DFT results

second transition state in the aqueous cleavage of the Si-Si bond of SiH2(SiH3)-SiH3 (a cluster model of silicon) by NH2O⁻, 3 further explicit waters, etchant at 1 mol/L, associative path; at this point: Si-Si breaks / ωB97M-V/SMD//B3LYP-D4 / Wiberg bond index (WBI) for the Si-Si bond to the departing group 0.05 / IAO net charge q(Si) of the central atom 0.80 e / intrinsic atomic orbital (IAO) charge of the departing silicon -0.29 e
amorphous HfO2 film surface with an areal OH density of 6.7/nm², H2 adsorbed on a full inhibitor layer of (dimethylamino)trimethylsilane (bound by SiMe3(NMe2) + H* → SiC3H9* + C2H7N; 2.5 per nm²), 1.19 nm² cell / ωB97M-V//r2SCAN+rVV10 (remark: r2SCAN+rVV10 missed its lab check on layers' densities and losses; one patch of a glass that a learned potential made) / adsorption energy for molecular (undissociated) adsorption, negative if favourable -0.15 eV
ZnSe (space group F-43m), slip by 1/2[110] on (001), between atomic planes 1.42 Å apart / HSE06 on r2SCAN geometries (remark: not checked against measurements) / unstable SFE with out-of-plane relaxation only 1696 mJ/m²
electron-impact cracking of MoO2Cl(NH2) gas to MoOCl(NH2)⁺ + O + 2e⁻ / r2SCAN-D4//ωB97X-D3(BJ) (remark: not checked against measurements) / thermochemical onset at 0 K 14.63 eV
isolated neutral Be–Ga diatomic system, lowest electronic state found, spin-unrestricted / scalar-relativistic r2SCAN / ⟨S²⟩ value at R = 1.4 Å 3.76 / ⟨S²⟩ value at R = 1.5 Å 3.76 / ⟨S²⟩ value at R = 1.6 Å 3.76 / ⟨S²⟩ value at R = 1.8 Å 3.76 / ⟨S²⟩ value at R = 2 Å 1.02 / ⟨S²⟩ value at R = 2.2 Å 0.97
ligand redistribution InF3(g) + SiH2Cl2(g) → InClF2(g) + SiH2ClF(g) / CCSD(T)//ωB97X-D3(BJ) (remark: not checked against measurements) / ΔHr(T = 298 K) -109.2 kJ/mol
surface reaction CH3CNHCH_ads → CH3CNCH_ads + H_ads on single-crystal Ir(111) / harmonic transition-state theory on rev-vdW-DF2 (remark: this method missed its lab check on barriers) / log10(kf/s⁻¹) at 200 °C -5.2 / log10(kf/s⁻¹) at 300 °C -2.0 / log10(kf/s⁻¹) at 400 °C 0.3 / log10(k_rev/s⁻¹) at 300 °C, per site at unit coverages 1.5
the gas-phase reaction W(NMe2)6 + H2O → W(NMe2)5(OH) + HNMe2 / PBE0-D3(BJ) / modulus of the imaginary harmonic frequency of the transition structure 347 cm-1 / transition-state O-H bond length (bond being broken) 1.265 angstrom / transition-state W-N bond length (bond being broken) 2.349 angstrom / RTS(N-H) for bond formation 1.166 angstrom / RTS(W-O) for bond formation 2.574 angstrom
the reaction cyclo[CH(SiCl3)CHCHCHCH]* → cyclo[CH(SiCl2)CHCHCHCH]* + Cl* on Co/Si-terminated CoSi(100) / r2SCAN+rVV10//rev-vdW-DF2 (remark: not checked against measurements; the slab's lower magnetic state isn't used) / ΔrE for separately adsorbed species -1.20 eV
the gas-phase ion-pair formation e⁻ + RuBr2(CO)4 → RuBr2(CO)3⁻ + CO⁺ + e⁻ / ωB97M-V//ωB97X-D3(BJ) (remark: not checked against measurements) / thermochemical onset at 0 K 12.64 eV
interface between SiO2 and Si(001), Si dangling bond (backed by three Si, a model of the Pb1 centre) near the interface, 0.6 Å into the Si from interface 2, total charge 0, reaction: Si-H + NH3 → Si-NH2 + H2 / HSE06 + transition-state theory with a kT/h prefactor (remark: one path at one site in one model; an end point may not be fully relaxed; more than one step, with one saddle converged; not checked against measurements) / log10 of the backward rate constant in s⁻¹, including ZPE correction, at 125 °C -6.1 / log10 of the backward rate constant in s⁻¹, including ZPE correction, at 400 °C 1.9
TiN(111) surface with 1 ML of NH at the lattice positions of the next N layer, HfCl4 adsorbed, 0.93 nm² cell / transition-state theory on r2SCAN+rVV10 (remark: not checked against measurements) / Arrhenius activation energy of molecular desorption at 250 °C 1.47 eV / log10 of the prefactor of molecular desorption in s⁻¹ at 250 °C 17.7 / log10(k_des/s⁻¹) for molecular desorption at 150 °C 0.2 / log10(k_des/s⁻¹) for molecular desorption at 250 °C 3.6 / log10(k_des/s⁻¹) for molecular desorption at 350 °C 5.9 / log10(k_des/s⁻¹) for molecular desorption at 450 °C 7.5
Al(CH3)3 on the (111) surface of rhodium / RPBE//rev-vdW-DF2 (remark: the same calculation in rev-vdW-DF2 missed its lab check on binding energies) / harmonic Gibbs free energy of adsorption at 10 Pa and 200 °C 0.50 eV / harmonic Gibbs free energy of adsorption at 10 Pa and 300 °C 0.78 eV / harmonic Gibbs free energy of adsorption at 10 Pa and 400 °C 1.05 eV
α-cristobalite SiO2(101) with 4.9 single Si-OH groups per nm², reaction O-H* + VO(OiPr)3 → O-VO(OiPr)2* + iPrOH (first ligand exchange), 1.63 nm² cell / r2SCAN+rVV10 / ZPE contribution to the surface reaction barrier Ea, referenced to the adsorbed reactant -0.07 eV / zero-point vibrational energy (ZPVE) correction to the TS energy, relative to the separated reactants -0.07 eV / ZPE correction to the adsorption energy of the unreacted adsorbed state 0.00 eV / change in the reaction energy on including ZPE, for separated reactants going to separated products 0.01 eV
hafnium-doped P6₃mc ZnO with 2.08% substitution on the zinc sublattice (8.8×10²⁰ dopant atoms/cm³), periodic array of neutral dopants, at the undoped r2SCAN lattice, no spin-orbit coupling / HSE06 on r2SCAN geometries (remark: not checked against measurements) / EF relative to the CB edge 1.483 eV
gaseous GeH3, name: germyl radical / PBE0-D3(BJ)//ωB97X-D3(BJ) (remark: not checked against measurements) / vertical ionization energy 8.78 eV / adiabatic ionization energy 8.01 eV / vertical electron affinity EA_v 0.97 eV / adiabatic electron affinity 1.58 eV / vertical detachment energy of the anion 2.07 eV